First-principles data

Q: What does DFT-HSE06 give for MgO [R3m]?
A: The calculated bandgap energy is 5.2 eV.
As measured, MgO (rock salt, Fm-3m) has a band gap of 7.7 eV.

Q: What does HISS give for IrNb<sub>5</sub> [C2/m]?
A: The calculated bandgap energy is 0.0 eV.

Task: estimate the HSE12 result for K<sub>3</sub>BBi<sub>2</sub> [C2/c].
Answer: calculated bandgap energy 1.4 eV

Task: estimate the DFT-HSE06 result for ordered In<sub>0.25</sub>Ga<sub>0.75</sub>P<sub>0.5</sub>Sb<sub>0.5</sub> [Cmm2] (in the InAl<sub>3</sub>P<sub>2</sub>Sb<sub>2</sub> lattice).
Answer: calculated bandgap energy 0.5 eV